First-principles data

Calculations on TlAsSe₂ (P2₁) with r2SCAN meta-GGA yield a density of 5.96 g cm⁻³, a formation energy ΔEcp relative to the most competing phases of 11 meV/atom and a crystal binding energy relative to isolated atoms of 2.79 eV per atom.

Calculations on PbSe₃ (I4/mcm) with r2SCAN+rVV10 yield a density of 6.72 g cm⁻³, a formation energy ΔEcp relative to the most competing phases of 122 meV/atom, a crystal binding energy relative to isolated atoms of 3.01 eV per atom and a DOS at the Fermi level of 0.76 per eV per atom.

With r2SCAN+rVV10, we obtain for CeN2H2 (P-3m1) (no spin) a density of 4.72 g cm⁻³ and a crystal binding energy relative to isolated atoms of 4.59 eV per atom.

With BEEF-vdW, we obtain for Li₄Ca₃O₅ (R-3m) a density of 2.77 g cm⁻³.

Calculations on Li₄CuCl₅ (I4/m) with r2SCAN+rVV10 yield a density of 2.73 g cm⁻³, a formation energy ΔEcp relative to the most competing phases of 41 meV/atom and a crystal binding energy relative to isolated atoms of 3.50 eV per atom.

With r2SCAN+rVV10, we obtain for Hg₂Cd₃Cl₁₀ (R-3m) a density of 3.79 g cm⁻³ and a crystal binding energy relative to isolated atoms of 2.32 eV per atom.

With r2SCAN+D4, we obtain for ThTeF2 (P21/m) a density of 7.93 g cm⁻³ and a formation energy ΔEcp relative to the most competing phases of 74 meV/atom.

Calculations on Li₂PdF₆ (P-31m) with r2SCAN meta-GGA yield a density of 4.24 g cm⁻³, a formation energy ΔEcp relative to the most competing phases of 18 meV/atom and a crystal binding energy relative to isolated atoms of 3.67 eV per atom. In experiments on Li2PdF6 (Na2SnF6 type, P42/mnm), the density is 4.02 g/cm³ (X-ray).

With r2SCAN+D4, we obtain for TiO₂ (P4/nmm) a density of 4.23 g cm⁻³ and a formation energy ΔEcp relative to the most competing phases of 296 meV/atom. When TiO2 (phase not stated) is measured, the density is 4.23 g/cm³ (fully dense).

Calculations on LiAg2PO4 (I-4) with r2SCAN meta-GGA yield a density of 5.39 g cm⁻³, a formation energy ΔEcp relative to the most competing phases of 9 meV/atom and a crystal binding energy relative to isolated atoms of 4.42 eV per atom.

With r2SCAN meta-GGA, we obtain for SrAl₂S₄ (Cccm) a density of 2.70 g cm⁻³, a formation energy ΔEcp relative to the most competing phases of 9 meV/atom and a crystal binding energy relative to isolated atoms of 4.66 eV per atom.

With r2SCAN meta-GGA, we obtain for HfCu₂Si₂ (Immm) a density of 8.55 g cm⁻³, a crystal binding energy relative to isolated atoms of 4.97 eV per atom and a DOS at the Fermi level of 0.236 per eV per atom.

With r2SCAN meta-GGA, we obtain for YPd2Si2 (I4/mmm) a density of 7.00 g cm⁻³, a formation energy ΔEcp relative to the most competing phases of -71 meV/atom, a crystal binding energy relative to isolated atoms of 5.31 eV per atom and a DOS at the Fermi level of 0.44 per eV per atom.

With optB86b-vdW, we obtain for ThOI₂ (R3m) a density of 7.26 g cm⁻³.

Calculations on rock-salt ZrP with r2SCAN+rVV10 yield a density of 5.52 g cm⁻³, a formation energy ΔEcp relative to the most competing phases of 43 meV/atom, a crystal binding energy relative to isolated atoms of 6.29 eV per atom and a DOS at the Fermi level of 0.45 per eV per atom. Measurements on it find a density of 5.43 g/cm³ (α, X-ray).

Calculations on KCu₂Au₄ (P4/mmm) with DFT (PBE) yield a density of 10.65 g cm⁻³, a formation energy ΔEcp relative to the most competing phases of 85 meV/atom, a crystal binding energy relative to isolated atoms of 2.96 eV per atom and a DOS at the Fermi level of 0.26 per eV per atom.